Simulation summary

PBEsol predicts that Pt3AuAl8 (Pm-3m) has a mean density of states in a window of roughly ±0.4 eV centred on E<sub>F</sub> of 0.368 states/eV per atom, an isotropic shear modulus μ (Hill approximation) of 36.31 GPa, a Young's modulus (Voigt–Reuss–Hill average) of 99.78 GPa, a highest Γ-point phonon frequency of the simulation cell of 330.7 1/cm, an isotropic Poisson ratio (VRH) of 0.374 and an aggregate compressional wave velocity V<sub>P</sub> of 4.759 km s⁻¹. HSEsol predicts that CaLa<sub>2</sub>Ni<sub>2</sub> (No. 10) has a mean density of states in a window of roughly ±0.4 eV centred on E<sub>F</sub> of 0.678 states/eV per atom. AM05 gives ordered Ir<sub>2</sub>PdIn<sub>2.5</sub>Ga<sub>0.5</sub> (No. 139) a mean density of states in a window of roughly ±0.4 eV centred on E<sub>F</sub> of 0.282 states/eV per atom. r²SCAN predicts that Y<sub>7</sub>ScO<sub>4</sub> (No. 5) has a mean density of states in a window of roughly ±0.4 eV centred on E<sub>F</sub> of 0.590 states/eV per atom, a highest Γ-point phonon frequency of the simulation cell of 420.4 1/cm and an energy of mixing ΔE<sub>mix</sub> (reference states: Sc<sub>2</sub>O and Y<sub>2</sub>O, both in space group I41/amd) of 14.34 meV per atom.